{"formula": "rhombohedral Pt₃Ag₃Te₈", "sg": "R3̄m", "case": "Se on the Te site (SeTe) (next to 1 Ag and 3 Pt), 1-in-16 replacement", "xc": "DFT-LDA", "density of states within about 0.4 eV of the Fermi level [states/eV per atom]": 0.539}
{"formula": "cubic Ti₄Co₇Ge₆", "sg": "Im3̄m", "case": "Sc on the Ti site (ScTi), 1-in-8 replacement", "xc": "r2SCAN meta-GGA", "density of states within about 0.4 eV of the Fermi level [states/eV per atom]": 0.634}
{"formula": "orthorhombic Sc₃As₂", "sg": "Pnma", "xc": "LDA+SOC", "density of states within about 0.4 eV of the Fermi level [states/eV per atom]": 0.864}
{"formula": "triclinic Sn₃SbBi₃", "sg": "P1̄", "case": "neutral vacant Sn site (VSn) (site 2 of 3), calculated in a cell of 28 atoms", "xc": "r2SCAN meta-GGA", "density of states within about 0.4 eV of the Fermi level [states/eV per atom]": 0.495}
{"formula": "Ni2AuSn2", "sg": "P3m1", "case": "neutral Ni-on-Au antisite, 30-atom cell", "xc": "HSE06 hybrid DFT", "density of states within about 0.4 eV of the Fermi level [states/eV per atom]": 0.309}
{"formula": "B27 titanium monosilicide", "xc": "AM05", "density of states within about 0.4 eV of the Fermi level [states/eV per atom]": 0.410}
{"formula": "orthorhombic ordered FeGa₀.₂₅Al₀.₇₅", "sg": "Pmmm", "case": "Mn on the Fe site (MnFe) (next to 6 Al and 2 Ga), 1-in-16 replacement", "xc": "vdW-DF2", "density of states within about 0.4 eV of the Fermi level [states/eV per atom]": 1.098, "spin polarisation near the Fermi level [%]": -45.12, "net spin moment of the cell [μB]": 10.26, "largest spin moment on one atom [μB]": 2.195}
{"formula": "tetragonal Li₂CaZrAs₄", "sg": "P4mm", "case": "Mg on the Li site (MgLi), doped with 25% magnesium", "xc": "DFT (PBEsol)", "density of states within about 0.4 eV of the Fermi level [states/eV per atom]": 0.257}